{"compound": "CsCl-type RuAl Σ3 (112)[1-10] symmetric tilt boundary with Sn replacing Ru", "system": "solute concentration per unit boundary area: 1.15 nm⁻²", "method": "DFT-PBEsol", "remark": "not checked against measurements", "segregation energy from the same sort of site in bulk RuAl (negative if bound) (most stable site) [eV]": -0.57}